According to GGA-PBEsol, Rb2Li2CaZnSe4 (C222) has an electron band mass of 0.28 m_e. According to GGA-PBEsol, CaNb2O6 (C2/m) has an electron band mass of 1.17 m_e. According to HSE06 hybrid DFT, KSeBiS (Cm, no. 8) has an electron band mass of 0.42 m_e. At the HSE06 hybrid DFT level, ZrHfS$_{3}$Se (P3m1, no. 156) shows an electron band mass of 0.67 m_e. At the r2SCAN+D3(BJ)-ATM level, MgLa$_{2}$SiO$_{6}$ (I4/m, no. 87) shows an electron band mass of 0.60 m_e. At the GGA-PBEsol level, CsAgSe (P4/nmm, no. 129) shows an electron band mass of 0.16 m_e. At the GGA-PBEsol level, YBi$_{3}$O$_{2}$S$_{4}$ (Cm, no. 8) shows an electron band mass of 0.21 m_e. At the r2SCAN meta-GGA level, SrAgAsO$_{4}$ (Cmcm, no. 63) shows an electron band mass of 0.37 m_e. At the HSE06 hybrid DFT level, Ga$_{2}$SnTe (I-42d, no. 122) shows an electron band mass of 0.03 m_e. According to DFT-LDA, GaSBr (C2/m) (remark: doubtful) has an electron band mass of 0.49 m_e. According to GGA-PBEsol, Cd$_{2}$HgAsI$_{3}$ (Pm, no. 6) has an electron band mass of 0.13 m_e. According to r2SCAN+SOC, Cs$_{2}$ThPbSeS$_{3}$ (Pm, no. 6) has an electron band mass of 0.67 m_e. At the mBEEF level, Pb$_{2}$Mg$_{2}$S$_{3}$Se (R-3m, no. 166) shows an electron band mass of 0.43 m_e. At the PBEsol+D4 level, Na$_{6}$OTe$_{2}$ (P-3m1, no. 164) shows an electron band mass of 0.19 m_e. At the mBEEF level, kesterite Ag$_{2}$ZnSiS$_{4}$ shows an electron band mass of 0.24 m_e. At the r2SCAN meta-GGA level, LiAsF$_{6}$ (C2/m, no. 12) shows an electron band mass of 1.15 m_e. At the r2SCAN meta-GGA level, BeSiSb2 (I-42d) shows an electron band mass of 0.30 m_e. According to r2SCAN meta-GGA, Rb2Mg2AsSb (P4mm) has an electron band mass of 0.18 m_e. At the HISS level, Sc$_{3}$Y$_{2}$GaN$_{6}$ (P3m1, no. 156) shows an electron band mass of 0.53 m_e. At the TM level, Sc$_{3}$InO$_{6}$ (R-3, no. 148) shows an electron band mass of 0.58 m_e. At the revTPSS level, ZrPb$_{3}$O$_{8}$ (C222, no. 21) shows an electron band mass of 0.26 m_e. At the OFR2 level, Mg3ZnS2Te2 (Pmm2) shows an electron band mass of 0.22 m_e. According to mTASK, ZrGe2O6 (P-31m) (remark: doubtful) has an electron band mass of 0.93 m_e. According to DFT-LDA, Sr2AlNbO6 (I4/m) has an electron band mass of 0.87 m_e.